crystal; space group; system; theory; remark; E(ε) − E(0) [meV/atom]
BaTiO3; C222_1, orthorhombic; +2.4% biaxial strain in the (001) plane; DFT-PBEsol; doubtful; 11.87